Within r2SCAN on r2SCAN+rVV10 geometries, an F atom (bonded to 2 Al of the surface) of reacted PF5 (split into F4HOP (with OH from the slab, with no bond to the surface) and F (on Al)) on hydroxylated α-Al2O3 (0001) facet with bridge-bonded OH at a surface concentration of 15.3/nm² (θ = 0.73 nm⁻²) (remark: other products may be lower) is found to have a F Bader charge (ground state) of -0.89 e, a F Bader charge (core-hole state, incl. hole charge) of -0.07 e and a core-hole-induced increase in the adsorbate's Bader electron count (overestimates CT) of 0.15.
An F atom (bonded to Si of the surface) of reacted NF3 (split into CH3F2N (with CH3 from the slab, with no bond to the surface) and F (on Si)) on SiO2(101) (α-cristobalite, 4.9 Si–CH3 nm⁻²) (θ = 0.61 nm⁻²) was studied in r2SCAN on r2SCAN+rVV10 geometries (remark: other products may be lower), where its F Bader charge (ground state) equals -0.85 e, its F Bader charge (core-hole state, incl. hole charge) equals -0.02 e and its core-hole-induced increase in the adsorbate's Bader electron count (overestimates CT) equals 0.17.